{"formula": "4H-SiC", "sg": "P63mc", "case": "+1.6% uniaxial strain along [1-100]", "xc": "LDA", "hole mass (harmonic mean over directions) [m_e]": 0.756, "observed": "unstrained SiC (4H, P63mc): hole mass 1 m_e (300 K)"}
{"formula": "NbYO4", "sg": "#119", "xc": "PBE", "hole mass (harmonic mean over directions) [m_e]": 2.803}